Calculated properties

hydroxylated monoclinic ZrO2(-111) with 4.5 bridging OH nm⁻², reaction [C6H6N]* + MoCl5 → Cl* + [C6H6N]MoCl4* at a full inhibitor layer of aniline (bound by aniline + OH* → C6H6N* + H2O; 2.3 per nm²), 1.33 nm² supercell
functional: HSE06-D3(BJ)//r2SCAN+rVV10
remark: not checked against measurements; from a constrained structure, not a true saddle
apparent barrier (transition state vs. separated reactants): -2.09 eV
activation barrier relative to the adsorbed state: 0.59 eV

Ti-segregated Cu(111)/Ru(0001) coincidence interface, 1 solute per 0.72 nm², 13:12 surface unit cell match, twist angle 16.1°, Ru strain -2.7% and -2.7%
functional: RPBE
remark: not checked against measurements; an idealized interface, with no sites tried inside the Ru
E_seg at the most favorable segregation site, relative to a substitutional site in bulk Cu (negative if bound): -0.95 eV

amorphous SiO2 with 4.1 F per nm², with adsorbed SiCl4, associative (non-dissociative) adsorption at 0.69 nm⁻²
functional: r2SCAN+rVV10
remark: not checked against measurements; one small patch, and a learned potential made the glass; the surface is metastable, as it has a lower form
adsorbate binding energy Eb (more negative = stronger binding): -0.50 eV

SiMe2(NMe2)2 adsorbed on amorphous Si3N4 with 4.3 NH2 and 4.3 NH per nm², associative (non-dissociative) adsorption at 0.86 nm⁻²
functional: r2SCAN+rVV10
remark: one small patch, and a learned potential made the glass; the surface is metastable, as it has a lower form
N-H(surf)···N hydrogen bond length (shortest, H···N): 2.31 Å
largest-magnitude change in Si-N bond length on adsorption (signed): 0.037 Å
largest-magnitude change in C-N bond length on adsorption (signed): 0.016 Å
largest-magnitude change in C-H bond length on adsorption (signed): 0.012 Å

elementary step SiF2I* → SiFI* + F* on the Si-terminated (011) surface of PtSi (axes b < a < c)
functional: r2SCAN+rVV10//rev-vdW-DF2
remark: the same calculation in rev-vdW-DF2 missed its lab check
forward activation barrier from the adsorbed reactant: 0.65 eV

β-Ta2H (C222), r2SCAN structure, axes a < b < c
functional: LAK
specific Sharvin conductance, (111) plane: 0.807 ×10¹⁵ S/m²

CH3CHCH3* dissociation to CH3CCH3* + H* on the NiSi(111) surface exposing both Ni and Si
functional: harmonic transition-state theory on rev-vdW-DF2
remark: this method missed its lab check on barriers; the barrier may be too low, as DFT didn't follow the whole path
lg(k_fwd/s⁻¹) at 200 °C: -1.0
lg(k_fwd/s⁻¹) at 300 °C: 1.4
lg(k_fwd/s⁻¹) at 400 °C: 3.2
log₁₀(k_−1/s⁻¹), reverse step, per site with θ = 1 for each reacting adsorbate, T = 300 °C: 4.5

an As dangling bond (backed by one As, one Ga and one In) near the interface of Al2O3 on As-terminated In0.5Ga0.5As(001), 1.4 Å into the In0.5Ga0.5As from interface 2, the lower As-terminated (001) face of In0.5Ga0.5As against Al2O3, total charge 0, reaction: among the atoms of As• + H2O, a step that breaks O-H and forms As-H
functional: HISS
remark: one path at one site in one model; a more direct path may be much lower; not checked against measurements
reverse barrier: 0.40 eV